Calculated properties

Formula	Case	Method	Remark	Transition-state energy relative to that on the clean surface, both referenced to the gas phase [eV]
the reaction Ru(Me-amd)2(CO)2* → Ru(CH3NC(CH3)NCH2)(Me-amd)(CO)2* + H* on Ru(0001) precovered with 1.9 Me-amd per nm²	1.59 nm² cell, Me-amd: N,N'-dimethylacetamidinate	rev-vdW-DF2	this method missed its lab check on clean surfaces' barriers; the clean surface was searched harder than the layer	1.29
H loss from adsorbed HCOOH to give HCOO* and H* on Mo(321) after preadsorption of 2.4 C5H5 per nm²	in-plane cell area 1.67 nm²	r2SCAN+rVV10//rev-vdW-DF2	the same calculation in rev-vdW-DF2 missed its lab check on clean surfaces' barriers; the layer has a lower arrangement that the search missed; the clean surface's cell may differ in width	-0.26
reaction Ir(C2H4)2(Cp)* → Ir(C2H4)(Cp)* + C2H4* on Ir(111) precovered with 5.0 O per nm²	in-plane cell area 1.61 nm²	RPBE//rev-vdW-DF2	the clean surface's value is doubtful	0.13
reaction Rh(EtCp)(chd)* → Rh(cyclo[C(CHCH3)CHCHCHCH])(chd)* + H* on Rh(111) precovered with 7.6 O per nm²	1.57 nm² cell, chd: 1,3-cyclohexadiene	RPBE//rev-vdW-DF2	the layer has a lower arrangement that the search missed; the barrier may be too high, as the path starts above the reactants' lowest state; counts from the reactant's rearranged layer; the top may be too high, as its layer is in a higher form than the reactant's; the search may have missed a lower arrangement of the layer; it binds differently on the clean surface	0.97